cubic ScTiMn4 in F-43m, cubic, -3% biaxial strain in the (111) plane; PET-OMat-S (machine-learned potential); elastic strain energy 15.57 meV per atom; mean in-plane stress σ∥ (positive = tensile) -6.805 GPa
monoclinic ordered GaSbTe2.5Se0.5 in Cm, monoclinic; r2SCAN+D3(BJ); density ρ 5.637 g/cc; mean nearest-neighbour distance 2.629 Å; lattice parameter a 22.91 Å; b-axis length 4.215 Å; c-axis length 6.721 Å; cell angle beta (conventional cell) 93.21 deg
tetragonal CsRbCaCl2Br2 in I4mm, tetragonal; r2SCAN (remark: doubtful); hole effective mass mh* harmonically averaged over directions 2.349 m_e
rhombohedral ordered Mg0.4Cd0.4Hg0.2Te in R3m, rhombohedral; GW (G0W0 from r2SCAN); calculated direct gap Eg,dir 1.412 eV